{"formula": "Mg2Cl3Br", "sg": "P3m1", "xc": "LDA", "elastic modulus C13 [GPa]": 11.21, "elastic modulus C33 [GPa]": 31.39, "elastic modulus C44 [GPa]": 7.84}
{"formula": "alpha-GeTe", "sg": "R3m", "case": "+1.5% biaxial strain in the (0001) plane", "xc": "rSCAN", "directionally averaged hole effective mass (harmonic mean) [m_e]": 0.231, "E_strained − E_unstrained [meV/atom]": 3.403, "half-trace of the in-plane stress tensor (compression negative) [GPa]": 1.344, "expt.": "GeTe (R3m): hole mass = 0.3 m_e (2e+20 carriers per cm³, density-of-states)"}
{"formula": "B2 FeTi", "case": "+3.6% biaxial strain parallel to (001), zero out-of-plane strain", "xc": "GGA-PBEsol", "remark": "doubtful", "density of electronic states g(E) within roughly 0.2 eV on either side of the Fermi level [states/eV per atom]": 0.332}
{"formula": "ordered SnS0.75Se1.25", "sg": "Cm", "case": "ordering with Cm symmetry, 46% of pairs unlike", "xc": "r²SCAN+D3(BJ)", "remark": "doubtful: it includes the strain energy of another functional's geometry", "formation energy per atom [eV/atom]": -0.49}
{"formula": "InMo3Se3", "sg": "P63/m", "case": "-2% biaxial strain parallel to (0001)", "xc": "GGA-PBEsol", "E_strained − E_unstrained [meV/atom]": 3.645, "half-trace of the in-plane stress tensor (compression negative) [GPa]": -1.216}
{"formula": "ordered Mg0.5Cd0.5S", "sg": "R-3m", "case": "-0.8% uniaxial strain parallel to [11-20]", "xc": "GGA-PBE", "remark": "doubtful", "electron effective mass [m_e]": 0.29}
{"formula": "AlLi2NiO4", "sg": "C2/m", "xc": "GGA-PBE", "remark": "doubtful: it includes the strain energy of another functional's geometry", "formation energy per atom [eV/atom]": -2.02}
{"formula": "Bi3Ni4Sb", "sg": "P-6m2", "case": "-3% uniaxial strain parallel to [1-100]", "xc": "GGA-PBEsol", "density of electronic states g(E) within roughly 0.2 eV on either side of the Fermi level [states/eV per atom]": 0.599, "E_strained − E_unstrained [meV/atom]": 5.205, "stress along the uniaxial loading direction (positive for tension) [GPa]": -3.011}
{"formula": "ordered Sn0.5Ge0.5Te2", "sg": "Cmmm", "xc": "GGA-PBE", "ρ [g/cc]": 5.732, "mean nearest-neighbor separation [Å]": 2.866, "a [Å]": 9.544, "b-axis length [Å]": 9.713, "unit cell dimension c [Å]": 4.386, "mean Te-site bond distance (CN = 3) [Å]": 2.906}
{"formula": "Ba2ZrTiO6", "sg": "Amm2", "case": "-0.5% uniaxial strain along [100]", "xc": "PET-MAD-S 1.6 (machine-learned potential)", "atomic volume [Å³/atom]": 14.0}
{"formula": "O4SiTi", "sg": "Cmmm", "case": "-0.75% uniaxial strain parallel to [100]", "xc": "GW (G0W0@PBE)", "calculated minimum direct band gap [eV]": 2.712}
{"formula": "ordered LiTa0.5Nb0.5O3", "sg": "R-3", "case": "at 6 GPa", "xc": "GGA-PBEsol", "calculated bandgap energy [eV]": 2.77}
{"formula": "Mo2Si4Ta3Zr3", "sg": "Amm2", "case": "shear strain of +3.6% between the [100] and [001] directions", "xc": "GGA-PBEsol", "density of electronic states g(E) within roughly 0.4 eV on either side of the Fermi level [states/eV per atom]": 0.644, "E_strained − E_unstrained [meV/atom]": 9.244, "shear stress component [GPa]": 5.026}
{"formula": "ordered PdRuGe0.5Si0.5", "sg": "P-6m2", "xc": "LDA", "formation energy per atom [eV/atom]": -0.21}
{"formula": "AuPd3Sn4", "sg": "C2/m", "xc": "PET-OMat-S (machine-learned potential)", "Hill shear modulus [GPa]": 18.21, "E_VRH [GPa]": 51.12, "VRH Poisson's ratio": 0.404, "polycrystalline longitudinal elastic wave velocity vl [km s⁻¹]": 3.421, "S-wave velocity of the polycrystalline material [km s⁻¹]": 1.376, "Debye temperature from elastic constants [K]": 167.1}
{"formula": "CaYAl8", "sg": "Cmmm", "case": "+2.4% uniaxial strain along [010], other dimensions held", "xc": "r²SCAN", "density of electronic states g(E) within roughly 0.2 eV on either side of the Fermi level [states/eV per atom]": 0.504}